formula & symmetry & case & theory & remark & result \\
\hline
4-layer stack of BN in Ab Bc Ab Ba stacking & - & atomic planes listed from the bottom, A/B/C for anions and a/b/c for cations & rev-vdW-DF2 with spin-orbit coupling & not checked against measurements & E_VBM − E_vac (top-side vacuum, k at 0.95 of Γ→K) -6.040 eV; share of the VBM partial charge density in layer 1 from the bottom 0.00 %; share of the VBM partial charge density in layer 2 from the bottom 0.00 %; share of the VBM partial charge density in layer 3 from the bottom 36 %; share of the VBM partial charge density in layer 4 from the bottom 63 %; vacuum-aligned CBM at M (top-side vacuum reference) -1.739 eV \\
Pca2₁ HfO2 with Y on 6.25% and Ta on 6.25% of the cation sites & - & fully relaxed, one Hf28Y2Ta2O64 special quasirandom structure (SQS), single-domain, x_1 along the long axis and x_3 along P, with P referenced to fluorite & LDA & not checked against measurements & stiffness matrix element C44 94 GPa; stiffness matrix element C55 98 GPa; stiffness matrix element C66 140 GPa \\
bare W(110) & - & bis(tert-butylimido)bis(dimethylamido)molybdenum adsorbed on a full inhibitor layer of 3-hexyne (bound by hexyne → C6H9* + ½ H2; 3.4 per nm²), less one molecule per cell,, 1.48 nm² cell & transition-state theory on rev-vdW-DF2//r2SCAN+rVV10 & not checked against measurements; with estimated vibrations & log10(k_des/s⁻¹) for molecular desorption at 150 °C 11.8 \\
Al-doped ferroelectric orthorhombic HfO2 (Pca2_1) with 12.5% of the cations substituted, the dopants clustered on neighboring sites and charge-compensating vacancies on 3.12% of the O sites & - & mechanically free, Hf28Al4O62 cell, homogeneous polarization reversal along the pathway through the tetragonal polymorph & r2SCAN+rVV10 & the tetragonal structure is distorted & anion switching displacement relative to the cations (mean) 0.444 Å; path-averaged Z* per anion -1.92 e \\
wurtzite-structured AlN(0001) thin film with ruthenium (0001) top and bottom electrodes shorted together & - & 8 cation planes thick, hcp Ru strained to fit the film, abrupt single-domain model & PBEsol on r2SCAN+rVV10 geometries & the same calculation in r2SCAN+rVV10 missed its lab check; sensitive to the k-mesh; includes any change in the interface's bonding & ΔΦB for electrons (P away from electrode − P toward electrode) -0.18 eV \\
Ti-for-Al substitution at the Σ5 (310)[001] symmetric tilt grain boundary in RhAl of CsCl type & - & solute at the Al site with the most free volume, 1 atom per 0.84 nm² & r2SCAN & not checked against measurements & segregation energy E_seg (zero: solute substituting in bulk RhAl, negative: bound) -0.34 eV \\
amorphous Ga2O3 & - & Ga atom (bonded to 5 O; 2.31 Å from the defect) at interstitial H (charge +1; as a hydroxyl; nearest metals Ga at 2.3 Å, Ga at 2.4 Å, Ga at 2.4 Å, Ga at 2.8 Å and Ga at 3.0 Å) & r2SCAN & such values missed their lab check; a learned potential made the glass & ⁷¹Ga quadrupolar coupling constant C_Q 15.5 MHz; asymmetry parameter η of the electric field gradient tensor 0.71 \\
monoclinic hafnium oxide & - & pair made of oxygen-site carbon and hafnium-site silicon, charge +4, at a 3-fold site of O, C1 symmetry, local vibrational mode: the highest of 3, mainly a stretch of O-C & HSE06 at r2SCAN's lattice & its lab check passed, but had no case like this & ν_harm 1574 cm-1 \\
4H-silicon carbide & - & pair made of carbon-site fluorine and silicon-site gallium, 4H polytype, charge 0, Cs symmetry, atom: the defect's F, with 1 Si and 1 Ga as neighbours & r2SCAN & - & valence angle ∠(Si–F–Ga) 145 deg \\
cleavage of oxygen from surface-bound MoOBr3, with MoBr3 and O both staying adsorbed, on tetragonal MoSi2(112) terminated by silicon & - & - & optB88-vdW//rev-vdW-DF2 & this method puts whole depositions too far uphill & reaction energy E_rxn, non-interacting separate adsorbates -0.77 eV \\
hexagonal aluminum nitride & P63mc & hexagonal wurtzite, hydrostatic pressure held at 8 GPa, stretched along [2-1-10], other stresses kept at their hydrostatic values, stress and strain zeroed after pressurization & r2SCAN & - & strain perpendicular to both the pulling direction and [0001] at 13.8% axial extension -5.2 %; strain perpendicular to both the pulling direction and [0001] at 14.4% axial extension -5.4 %; strain perpendicular to both the pulling direction and [0001] at 14.7% axial extension -5.4 % \\
β-Si3N4 & P63/m & Ir on Si's site, in its lowest form at each charge & r2SCAN & not checked against measurements & charge-state +1 relaxation volume, Fermi level pinned to the valence band edge 6.3 Å^3; relaxation volume in charge state +1 with the Fermi level at the conduction band minimum 8.6 Å^3; biaxial strain coefficient of the formation energy ((001) plane, tensile strain positive) in charge state +1, Fermi energy at the valence-band maximum -119 meV/%; strain derivative of the defect formation energy for uniaxial stress along [100] (tensile strain positive), charge state +1, EF at the VBM, minimum over defect orientations -96 meV/%; upper limit over orientations of the formation energy vs. tensile strain slope, uniaxial stress along [100], charge +1, Fermi energy at the valence band edge 19 meV/% \\
(111) surface of germanium with every outermost atom terminated by a single hydrogen atom & - & etch step (*Ge)3GeH + HF(g) → (*Ge)2GeHF + *GeH (HF breaking the Ge-Ge back bond), simulation box with 1.25 nm² in-plane area & transition-state theory on HSE06-D3(BJ)//r2SCAN+rVV10 with a ωB97M-V cluster correction & r2SCAN+rVV10 missed its lab check on barriers & common logarithm of the rate in s⁻¹ per empty site for crossing the barrier from the gas at 1 Torr and 25 °C -29.8; common logarithm of the rate in s⁻¹ per empty site for crossing the barrier from the gas at 1 Torr and 250 °C -15.6; common logarithm of the rate in s⁻¹ per empty site for crossing the barrier from the gas at 1 Torr and 600 °C -8.0; log10 of the rate constant in s⁻¹ for reaction from the adsorbed state at 25 °C -22.9 \\
initially bare Ni(111), after adsorbing 1.6 S per nm² & - & reaction 1/2 S2(g) → S(surface), 0.62 nm² cell & rev-vdW-DF2//r2SCAN+rVV10 & r2SCAN+rVV10 missed its lab check; its electronic state is in doubt & mean reaction energy between zero coverage and this coverage -2.81 eV \\
gaseous SeMe(iPr) & - & name: isopropyl(methyl)selenium & ωB97X-D3(BJ) & - & min. Se-C distance (centre to ligand) 1.934 Å; longest Se–C distance from the central atom to a ligand 1.954 Å; C–Se–C valence angle 98 deg \\
C2H2* on Al-terminated Al3Ta(110) & - & - & optB88-vdW//rev-vdW-DF2 & the same calculation in rev-vdW-DF2 missed its lab check & surface binding energy of the adsorbate, Eb (negative if bound) -1.75 eV; formation energy with CH4(g) and H2(g) as reference states 2.68 eV \\
gas-phase electron-impact dissociative ionization SnS + e⁻ → Sn⁺ + S + 2e⁻ & - & - & CCSD(T)//ωB97X-D3(BJ) & not checked against measurements & thermodynamic threshold energy at 0 K 11.95 eV \\
SiH3CH2CHCH2* → CH2CHCH2* + SiH3* on Ni/Si-terminated NiSi(111) & - & - & RPBE//rev-vdW-DF2 & not checked against measurements & reaction energy E_rxn, non-interacting separate adsorbates -0.92 eV \\
gas-phase ion-pair formation e⁻ + BMeCl → BCl⁻ + CH3⁺ + e⁻ & - & - & r2SCAN-D4//ωB97X-D3(BJ) & not checked against measurements & thermodynamic threshold energy at 0 K 12.94 eV \\
layered hexagonal GaN co-doped with 8.33 cat% Ca and 8.33 cat% Si, held flat & - & fully relaxed, single Ga40Ca4Si4N48 SQS & LDA & not checked against measurements & a-axis length 3.338 Å; unit-cell parameter c 4.532 Å \\
amorphous SiO2 film surface with an areal OH density of 4.1/nm² & - & reaction O-H* + SiMe3(NMe2) → O-SiMe3* + HNMe2 (SiMe3(NMe2) = (dimethylamino)trimethylsilane), surface cell area 1.45 nm², p = 10 Pa & transition-state theory on HSE06-D3(BJ)//r2SCAN+rVV10 & not checked against measurements; one patch of a glass that a learned potential made; the slab has a lower form & Arrhenius activation energy of the gaseous product's desorption step, 250 °C 0.46 eV; lg(k_des/s⁻¹) for gaseous product desorption, T = 250 °C 11.3 \\
Cu_4/GaAs(110) (clean surface) & - & lowest in energy among the heaped or upright isomers & r2SCAN+rVV10 & an atom lies within the surface & closest Cu···Cu contact within the cluster 2.42 Å; nearest-neighbor distance to a surface Ga atom 2.37 Å; sum of the Bader charges of the cluster atoms 0.49 e; Hirshfeld net spin population N↑ − N↓ of the cluster 0.0 Bohr magnetons; energy to detach the cluster from the support with its shape held frozen (positive if bound) 8.60 eV \\
lone rhodium adatom at a B step on Rh(111) whose edge has titanium in every second site & - & - & transition-state theory on RPBE with PBEsol's prefactor & the same calculation in r2SCAN+rVV10 missed its lab check on barriers; the adatom is metastable, as it's lower once it enters or rearranges the surface; the added element's arrangement is assumed & edge-diffusion jump rate per path along the base of the step at 25 °C 590 s⁻¹; edge-diffusion jump rate per path along the base of the step at 100 °C 46000 s⁻¹; edge-diffusion jump rate per path along the base of the step at 250 °C 6.4e+06 s⁻¹; edge-diffusion jump rate per path along the base of the step at 400 °C 1e+08 s⁻¹ \\
amorphous Al2O3 film surface with an areal OH density of 7.2/nm² & - & bis(ethylbenzene)molybdenum adsorbed on a full inhibitor layer of ethanol (bound by EtOH + OH* → C2H5O* + H2O; 5.4 per nm²), less one molecule per cell,, 1.11 nm² of surface per supercell & transition-state theory on HSE06-D3(BJ)//r2SCAN+rVV10 & not checked against measurements; crowded by its periodic images; one patch of a glass that a learned potential made; the slab has a lower form; with estimated vibrations & Arrhenius parameter Ea of molecular desorption at 250 °C 0.88 eV; log10(k_des/s⁻¹) for molecular desorption at 150 °C 7.9; log10(k_des/s⁻¹) for molecular desorption at 250 °C 9.9; log10(k_des/s⁻¹) for molecular desorption at 350 °C 11.3 \\
clean Si(001)-2×1 & - & band of the Si-H stretch of SiH bonded to three Si (one mode per cell) at the reacting site after the step Si2H6(g) → Si2H5* + H* (at neighbouring atoms of two dimers in one row (bare Si and bare Ge)), 2.4 nm² cell & r2SCAN+rVV10 & the product may have lower forms & average interatomic distance in the bonds that stretch 1.494 Å; Cartesian interatomic force constant along the bond 15.9 eV/Å² \\
Mo(110)/TaN/Mo(110) heterostructure with bcc Mo and a melt-and-quench TaN layer of about 5 Å & - & lowest-energy structure of 3 small-cell samples, stack written from bottom to top, close-packed directions parallel & r2SCAN & a learned potential made the glass; the film has reacted with the leads & ⟨q_Bader⟩ of interlayer Ta 1.40 e; ⟨q_Bader⟩ of interlayer N -1.66 e \\
tetragonal hafnium silicate & I41/amd & hafnium-site germanium, charge -1, spin 1/2, about C2v symmetry, nucleus: Si with 4 O at 1.62 to 1.63 Å, 3.7 Å from the atom with the most spin, mean of 2 alike & HSE06 & this charge is never the stable one; the isotropic part lacks core polarization & isotropic ²⁹Si hyperfine parameter A_iso -13.1 MHz; anisotropic ²⁹Si hyperfine constant b (A∥ = a + 2b) -1.55 MHz \\
the reaction SiHCl2* → SiHCl* + Cl* on Ru(0001) & - & - & rev-vdW-DF2 & the barrier may be far too high, as the path may not begin at the reactant's lowest pose & length of the breaking Cl-Si bond in the transition state 2.37 Å; magnitude of the imaginary frequency at the transition state in the rigid-slab approximation 81 cm-1; transition-state net Bader charge of the adsorbate -0.12 e; zero-point vibrational energy correction to the forward reaction barrier 0.03 eV \\
clean monoclinic WO3(001) & - & ordered monolayer of the amine C4H11N (R-NH2 → RNH2*, R = butyl), coverage 1.84 molecules nm⁻², 1 per surface cell & rev-vdW-DF2 & this kind of calculation missed its lab check; such tilts were far too large & chain tilt θt away from the perpendicular to the surface 66 deg \\
•Si≡Si3 defect near the Si2N2O/Si(001) interface & - & 1.0 Å into the Si from interface 2, total charge 0, reaction: Si-H → bare Si + H in a nearby bond & HSE06 & one path at one site in one model; this method missed its lab check & forward reaction barrier 2.43 eV; reverse barrier 0.56 eV; energy difference between final and initial states, E_f − Ei 1.87 eV \\
aqueous [Ti(H3SiO4)(OH)5]²⁻ & - & octahedral, singlet, ligand bound by 1 O, protonated at O ×3; ligand, in any protonation state: silicate & B3LYP-D4/C-PCM with no outer waters & - & highest vibrational wavenumber in the harmonic approximation 3823 cm-1 \\
Cu & Fm-3m & Al-F pair (Al on Cu's site and F on Cu's site), 108-site supercell & r2SCAN & - & Al–F distance in the lowest-energy configuration found 1.80 Å \\